Crystal  Symmetry  Theory  Atomic volume [A^3/atom]
IrIn  Cmcm  r²SCAN  17.6
trigonal rhenium boride (Re2B3)  P-3m1, #164  r²SCAN  9.6
orthorhombic magnesium zinc oxide (MgZn2O3)  Cmc21, #36  r²SCAN+rVV10  11.7
monoclinic Sc4GeTe4  C2/m, #12  r²SCAN+rVV10  26.5
rhombohedral silver tin selenide (Ag4Sn7Se16)  R-3m, #166  r²SCAN+rVV10  25.6
orthorhombic Bi12Ga11BO48  Cmmm, #65  HSE  11.5
orthorhombic chromium gold silicide (Cr3Au2Si6)  Immm, #71  r²SCAN  13.3
monoclinic AlAsS4  P21/c, #14  HSE06+D3  23.0